Formula	Case	Theory	Remark	Electron barrier (interface that the polarization points away from) [eV]	Electron barrier (interface that the polarization points toward) [eV]	Hole barrier (interface that the polarization points away from) [eV]	Hole barrier (interface that the polarization points toward) [eV]
polar Pca2_1 Hf$_{0.5}$Zr$_{0.5}$O$_{2}$(001) slab between the Ta faces of two TaN(111) electrodes shorted together	8 cation planes thick, ordered alloy, rock-salt TaN strained to fit the film, abrupt single-domain model, polarization counted from cubic fluorite, with 1/2 O added and 1/2 H added for each outermost cation at its top interface, polarized away from the top interface	TASK on r2SCAN+rVV10 geometries	the same calculation in HSE06 missed its lab check; an electrode reconstructed	0.45	2.12	4.92	3.25
Pt(111)/w-Al$_{0.67}$Sc$_{0.33}$N(0001)/Pt(111) capacitor in short circuit	8 cation planes, zigzag-chain alloy, strained fcc platinum electrodes, atomically sharp interfaces, single domain, Nb interlayer substituting the first metal plane of the top electrode, polarization pointing toward the top electrode	PBEsol with a finer k-mesh on r2SCAN+rVV10 geometries	the same calculation in HSE06 missed its lab check; an electrode reconstructed	1.52	1.38	1.25	1.39
polar Pca2_1 Hf$_{0.5}$Zr$_{0.5}$O$_{2}$(001) slab between the O faces of two RuO$_{2}$(100) electrodes shorted together	8 cation planes thick, ordered alloy, rutile RuO2 strained to fit the film, abrupt single-domain model, polarization counted from cubic fluorite, with 1/2 O added for each outermost cation at its top interface, polarized away from the top interface	spin-polarized r2SCAN+rVV10 on geometries relaxed without spin	the same calculation in HSE06 missed its lab check; sensitive to spin; the film became distorted at an interface	4.08	2.10	0.54	2.52
Mo(110)/w-Al$_{0.67}$Sc$_{0.33}$N(0001)/Mo(110) capacitor in short circuit	8 cation planes thick, ordered alloy with zigzag chains of the rarer cation, bcc Mo strained to fit the film, abrupt single-domain model, with Hf in place of all the outermost cations at its top interface, polarized toward the top interface	TASK on r2SCAN+rVV10 geometries	the same calculation in HSE06 missed its lab check	1.21	1.40	2.66	2.47
a shorted capacitor of polar (Pca21) HfO2 (111) between Cr(111) electrodes	6 cation planes thick, bcc Cr strained to fit the film, abrupt single-domain model, polarization counted from cubic fluorite	r2SCAN+rVV10	the same calculation in HSE06 missed its lab check; the electrode is strained by up to 5.6%; sensitive to spin	1.38	1.84	3.62	3.16
a shorted capacitor of wurtzite Zn0.67Mg0.33O (0001) between Zr(0001) electrodes	8 cation planes thick, ordered alloy with zigzag chains of the rarer cation, hcp Zr strained to fit the film, single domain	r2SCAN+rVV10	the same calculation in HSE06 missed its lab check; an interface reacted; carriers spilled into the film in r2SCAN+rVV10, so barriers and fields reflect a pinned band edge, not the interface	-0.93	0.02	3.06	2.11
polar Pca2_1 Hf$_{0.5}$Zr$_{0.5}$O$_{2}$(001) slab between the Ti faces of two TiN(111) electrodes shorted together	8 cation planes thick, ordered alloy, rock-salt TiN strained to fit the film, abrupt single-domain model, polarization counted from cubic fluorite, with Zr in place of all the outermost cations at its top interface, polarized away from the top interface	PBEsol with a finer k-mesh on r2SCAN+rVV10 geometries	the same calculation in HSE06 missed its lab check; the film became distorted at an interface	0.84	0.31	3.17	3.70
a shorted capacitor of tetragonal (P4mm) PbZr0.5Ti0.5O3 (001) between Ir-ended IrAl(001) electrodes	17 cation planes thick, ending in PbO, ordered alloy, CsCl-type IrAl strained to fit the film, abrupt single-domain model	PBEsol with a finer k-mesh on r2SCAN+rVV10 geometries	the same calculation in HSE06 missed its lab check; the electrode is strained by up to 5.7%	1.01	1.06	1.38	1.33
short-circuited capacitor of tetragonal P4mm KNbO$_{3}$(001) with Co-terminated CoAl(001) electrodes	16 cation layers, NbO$_{2}$ below, KO above, CsCl-type CoAl lattice-matched to the film, abrupt interfaces, monodomain, polarization oriented toward the top interface	HSE06 band edges on the r2SCAN+rVV10 line-up	this method missed its lab check; carriers spilled into the film in r2SCAN+rVV10, so barriers and fields reflect a pinned band edge, not the interface	0.67	0.05	2.24	2.85
a shorted capacitor of wurtzite ZnO (0001) between N-ended MoN(0001) electrodes	8 cation planes thick, NiAs-type MoN strained to fit the film, abrupt single-domain model	LDA on r2SCAN+rVV10 geometries	the same calculation in HSE06 missed its lab check; an electrode reconstructed; carriers spilled into the film in r2SCAN+rVV10, so barriers and fields reflect a pinned band edge, not the interface	0.98	0.47	-0.22	0.30
w-ZnO(0001) parallel-plate capacitor (MoSi$_{2}$(110) plates, shorted, V = 0)	t = 8 cation planes, tetragonal MoSi$_{2}$ electrodes strained to the film, ideal abrupt interfaces, single-domain	LDA on r2SCAN+rVV10 geometries	the same calculation in HSE06 missed its lab check; the electrode is strained by up to 5.6%; carriers spilled into the film in r2SCAN+rVV10, so barriers and fields reflect a pinned band edge, not the interface	-0.79	-0.11	1.55	0.86
FE PbZr$_{0.5}$Ti$_{0.5}$O$_{3}$ (tetragonal, P4mm, (001) orientation) contacted on both sides by TiC(001) electrodes shorted together	16 cation planes thick, ending in (Zr,Ti)O2 below and PbO above, ordered alloy, rock-salt TiC strained to fit the film, abrupt single-domain model, polarized away from the top interface	LDA on r2SCAN+rVV10 geometries	the same calculation in HSE06 missed its lab check; the electrode is strained by up to 7.7%; carriers spilled into the film in r2SCAN+rVV10, so barriers and fields reflect a pinned band edge, not the interface	1.26	-0.16	1.11	2.53
MFM capacitor at V = 0 (film: Pca21 Hf$_{0.5}$Zr$_{0.5}$O$_{2}$ (111), both electrodes: Ru (0001))	6 cation planes thick, ordered alloy, hcp Ru strained to fit the film, abrupt single-domain model, polarization relative to cubic fluorite, W replacing the metal in the top electrode's first plane, P pointing toward the top interface	RPBE on r2SCAN+rVV10 geometries	the same calculation in HSE06 missed its lab check; the film became distorted at an interface	1.57	1.11	2.57	3.02
(001)-oriented tetragonal P4mm BaTiO$_{3}$ sandwiched between a SrO-terminated SrRuO$_{3}$(001) bottom electrode and a SrO-terminated SrMoO$_{3}$(001) top electrode, electrodes shorted	17 cation planes thick, ending in TiO2, cubic perovskite SrRuO3 and cubic perovskite SrMoO3 strained to fit the film, abrupt single-domain model, polarized away from the top interface	PBEsol with a finer k-mesh on r2SCAN+rVV10 geometries	the same calculation in HSE06 missed its lab check; sensitive to the k-mesh; sensitive to spin; a band edge is near the Fermi level in r2SCAN+rVV10, so carriers may spill into the film	0.19	0.03	1.63	1.79
polar Pca2_1 ZrO$_{2}$(001) slab between the Ti faces of two TiN(111) electrodes shorted together	8 cation planes thick, rock-salt TiN strained to fit the film, abrupt single-domain model, polarization counted from cubic fluorite, with 1 O removed for each outermost cation at its top interface, polarized toward the top interface	r2SCAN+rVV10	the same calculation in HSE06 missed its lab check; a band edge is near the Fermi level in r2SCAN+rVV10, so carriers may spill into the film; electrons in the film probably pin an interface's barrier; the film became distorted at an interface	0.86	0.14	3.56	4.28